Crystal & Symmetry & Method & Result & measured \\
\hline
GeMoO₄ & P2/c & r2SCAN meta-GGA & density 6.42 g/cm3; crystal binding energy relative to isolated atoms 5.38 eV atom⁻¹ & - \\
LaTiAs₂ & P3̄m1 & r²SCAN+rVV10 & density 5.99 g/cm3; crystal binding energy relative to isolated atoms 5.02 eV atom⁻¹; total density of states (TDOS) at EF 0.271 per eV per atom & - \\
MnInSi & Pnma & r2SCAN meta-GGA & density 6.17 g/cm3; E_compound − E_competing phases 256 meV per atom; crystal binding energy relative to isolated atoms 3.40 eV atom⁻¹; total density of states (TDOS) at EF 0.43 per eV per atom & - \\
TeO3 & Pm-3m & r²SCAN+rVV10 & density 5.49 g/cm3; crystal binding energy relative to isolated atoms 3.57 eV atom⁻¹; total density of states (TDOS) at EF 0.227 per eV per atom & TeO3 (amorphous): density 5075 kg/m³ \\
SiS2 & P42/nmc & r²SCAN+rVV10 & density 2.45 g/cm3; crystal binding energy relative to isolated atoms 4.35 eV atom⁻¹ & SiS2 (Ibam): density 2020 kg/m³, or 2.02 g/cm³ (298 K), cohesive energy 4.21 eV per atom (heats of formation) \\
SiS₃ & Pmma & r²SCAN+rVV10 & density 2.24 g/cm3; E_compound − E_competing phases 155 meV per atom; crystal binding energy relative to isolated atoms 3.92 eV atom⁻¹; total density of states (TDOS) at EF 0.08 per eV per atom & - \\
Co2Si & I4/mcm & r2SCAN meta-GGA & density 7.36 g/cm3; E_compound − E_competing phases 162 meV per atom; crystal binding energy relative to isolated atoms 4.86 eV atom⁻¹; total density of states (TDOS) at EF 0.28 per eV per atom & Co2Si (C37, Pnma): density 7.28 g/cm³ \\
ordered Ba₀.₅Sr₀.₅AgBi & Pnnm & r²SCAN+rVV10 & density 7.61 g/cm3; E_compound − E_competing phases 10 meV per atom; crystal binding energy relative to isolated atoms 3.33 eV atom⁻¹; total density of states (TDOS) at EF 0.00 per eV per atom & - \\
CuSc₂TaN₄ & Fmm2 & r2SCAN meta-GGA & density 7.37 g/cm3; E_compound − E_competing phases 119 meV per atom; crystal binding energy relative to isolated atoms 6.28 eV atom⁻¹; total density of states (TDOS) at EF 0.13 per eV per atom & - \\
Sr₃NiO₅ & P2₁/m & r²SCAN+U & density 5.31 g/cm3; E_compound − E_competing phases 84 meV per atom & - \\
Hf₂Ga₂N & Pmmn & r2SCAN meta-GGA & density 11.02 g/cm3; E_compound − E_competing phases 222 meV per atom; crystal binding energy relative to isolated atoms 5.48 eV atom⁻¹; total density of states (TDOS) at EF 0.36 per eV per atom & - \\
VSb₂ & I4/mcm & r2SCAN meta-GGA & density 7.62 g/cm3; E_compound − E_competing phases 105 meV per atom; crystal binding energy relative to isolated atoms 3.34 eV atom⁻¹; total density of states (TDOS) at EF 0.46 per eV per atom & - \\
Co₃Rh₅ & P6̄m2 & r2SCAN meta-GGA & density 11.12 g/cm3; E_compound − E_competing phases 35 meV per atom; crystal binding energy relative to isolated atoms 5.16 eV atom⁻¹; total density of states (TDOS) at EF 0.73 per eV per atom & - \\
Ti₃Se₄ & P6₃/m & r2SCAN meta-GGA & density 5.00 g/cm3; E_compound − E_competing phases -31 meV per atom; crystal binding energy relative to isolated atoms 4.82 eV atom⁻¹; total density of states (TDOS) at EF 0.38 per eV per atom & - \\
GeB₂Se₅ & P1̄ & r²SCAN+rVV10 & density 4.31 g/cm3; E_compound − E_competing phases 36 meV per atom; crystal binding energy relative to isolated atoms 3.97 eV atom⁻¹ & - \\
zeta-phase Ta₄C₃ & - & r2SCAN meta-GGA & density 14.68 g/cm3; E_compound − E_competing phases -2 meV per atom; crystal binding energy relative to isolated atoms 8.52 eV atom⁻¹; total density of states (TDOS) at EF 0.20 per eV per atom & - \\